{"compound": "splitting of a free WHCl molecule into neutral WCl and H fragments", "method": "PBE0-D3(BJ)//ωB97X-D3(BJ)", "remark": "not checked against measurements", "ΔE_diss(0 K) [eV]": 2.89}
{"compound": "the gas-phase dissociation PH(NMe2) → P(NMe2) + H", "method": "r²SCAN-D4//ωB97X-D3(BJ)", "remark": "not checked against measurements", "ΔE_diss(0 K) [eV]": 3.18}
{"compound": "homolytic cleavage of the Rh–Cl bond in gaseous RhCl", "method": "CCSD(T)//ωB97X-D3(BJ)", "remark": "not checked against measurements; a ground state's spin is unsure; an atom's spin-orbit lowering may be too small", "ΔE_diss(0 K) [eV]": 3.47}
{"compound": "splitting of a free MoF4Cl2 molecule into neutral MoF4Cl and Cl fragments", "method": "r²SCAN-D4//ωB97X-D3(BJ)", "remark": "not checked against measurements", "ΔE_diss(0 K) [eV]": 2.28}
{"compound": "the gas-phase dissociation AlH2Br → AlHBr + H", "method": "ωB97M-V//ωB97X-D3(BJ)", "remark": "not checked against measurements", "ΔE_diss(0 K) [eV]": 3.58}
{"compound": "gas-phase dissociation HNsBu2 → CH3CH2CH(CH3)NH + CH3CHCH2CH3", "system": "parent molecule: di-sec-butylamine", "method": "B2GP-PLYP-D3(BJ)//ωB97X-D3(BJ)", "remark": "not checked against measurements", "ΔE_diss(0 K) [eV]": 3.34}
{"compound": "gas-phase dissociation Fe(CO)3(NMe3) → Fe(CO)2(NMe3) + CO", "method": "PBE0-D3(BJ)//ωB97X-D3(BJ)", "remark": "not checked against measurements", "ΔE_diss(0 K) [eV]": 1.60}
{"compound": "the gas-phase dissociation Ru(CO)(N2) → Ru(N2) + CO", "method": "CCSD(T)//ωB97X-D3(BJ)", "remark": "not checked against measurements", "ΔE_diss(0 K) [eV]": 2.27}